Calculated properties

With r2SCAN on HSE06 geometries, we obtain for Fe on Ga's site next to Mg on Ga's site in beta-Ga2O3 [C2/m] (charge +1, spin 3/2, on the Ga site with 6 O at a mean 2.00 Å and the Ga site with 6 O at a mean 2.00 Å, about C1 symmetry, nucleus: Ga with 6 O at 1.92 to 2.12 Å, 3.09 Å from the atom with the most spin) (remark: the ground state is unsure; the isotropic part lacks core polarization; in a test radical the isotropic part was over 25% off the all-electron value) an isotropic hf interaction constant a of ⁶⁹Ga of 5.06 MHz and a dipolar hyperfine coupling T(⁶⁹Ga) (A∥ = A<sub>iso</sub> + 2T) of 1.01 MHz.
Calculations on the point defect Ta<sub>Ga</sub> in wurtzite gallium nitride (charge +1, spin 1/2, about Cs symmetry, nucleus: Ga with 4 N at 1.94 to 1.98 Å, 3.31 Å from the atom with the most spin) with PBEsol on HSE06 geometries (remark: the isotropic part lacks core polarization) yield an isotropic hf interaction constant a of ⁶⁹Ga of 98.8 MHz and a dipolar hyperfine coupling T(⁶⁹Ga) (A∥ = A<sub>iso</sub> + 2T) of 3.98 MHz.
With r2SCAN on HSE06 geometries, we obtain for a nearest-neighbor Ga<sub>As</sub>–N<sub>As</sub> pair in zinc-blende gallium arsenide [No. 216] (charge 0, spin 1, about Cs symmetry, nucleus: Ga with 4 Ga at 2.44 to 2.59 Å, part of the defect and with the most spin) (remark: the ground state is unsure; the isotropic part lacks core polarization; in a test radical the isotropic part was over 25% off the all-electron value) an isotropic hf interaction constant a of ⁶⁹Ga of -118 MHz and a dipolar hyperfine coupling T(⁶⁹Ga) (A∥ = A<sub>iso</sub> + 2T) of -41.0 MHz.
With r2SCAN on HSE06 geometries, we obtain for a nearest-neighbor Li<sub>Zn</sub>–Sn<sub>Ga</sub> pair in IGZO [No. 10] (Ga and Zn ordered in rows, charge +1, spin 1/2, about C1 symmetry, nucleus: Ga with 5 O at 1.85 to 2.12 Å, 1.97 Å from the atom with the most spin) (remark: the isotropic part lacks core polarization; in a test radical the isotropic part was over 25% off the all-electron value) an isotropic hf interaction constant a of ⁶⁹Ga of -63.8 MHz and a dipolar hyperfine coupling T(⁶⁹Ga) (A∥ = A<sub>iso</sub> + 2T) of -1.23 MHz.
Calculations on the point defect Cr<sub>Ga</sub> in 3C-gallium phosphide (charge -2, spin 5/2, about Td symmetry, nucleus: Ga with 4 P at 2.31 to 2.38 Å, 3.83 Å from the atom with the most spin, mean of 12 alike) with HSE (remark: the isotropic part lacks core polarization) yield an isotropic hf interaction constant a of ⁶⁹Ga of 34.4 MHz and a dipolar hyperfine coupling T(⁶⁹Ga) (A∥ = A<sub>iso</sub> + 2T) of 0.62 MHz.